Simulation summary

r2SCAN ΔSCF on r2SCAN+rVV10 geometries predicts that a Cl atom (in Cl3Si; bonded to Si) of reacted SiCl4 (split into Cl3Si (on Si and Ti) and Cl (on Ti)) on bare C54-TiSi2(001) (coverage 0.64 per nm²) (remark: not checked against measurements; the thin slab distorts; the surface is metastable, as it has a lower form; other products may be lower) has a Cl 2p3/2 BE shift (after adding the work function of the surface without adsorbates, reference: Cl attached to Si in SiCl4 vapor) of -2.89 eV, a Cl 2p3/2 initial-state shift vs. Si-bound Cl in SiCl4(g), adsorbate-free surface work function added of -0.48 eV and a Cl 2p3/2 BE shift due to final-state effects, referenced to Cl bound to Si in SiCl4 vapor (WF of the adsorbate-free surface added to the BE) of -2.41 eV.
HSE06-D3(BJ)//r2SCAN+rVV10 predicts that the etch step (*O)3SiCl + HCl(g) → (*O)2SiCl2 + *OH (HCl breaking the Si-O back bond) on α-cristobalite SiO2(101) at a single-silanol coverage of 4.9 groups/nm² (1.63 nm² cell) has a computed Eg of the thin slab before reaction, surface states included of 7.70 eV, a vacuum-aligned HOMO level of the starting slab of -9.13 eV, a lowest unoccupied level of the slab relative to the vacuum level before reaction of -1.43 eV, a computed thin-slab bandgap (transition state, surface states included) of 6.44 eV and a computed HOMO–LUMO gap of the thin slab with the reaction products adsorbed, including surface states of 7.07 eV.